Simulation summary

cubic Sr2MnReO6 in Fm-3m, at 16 GPa
functional: LAK
near-Fermi-level density of states (DOS, window half-width ≈ 0.2 eV): 0.814 states/eV per atom
degree of spin polarisation around EF: 51.03 %
largest single-site spin moment (m_max): 2.142 Bohr magnetons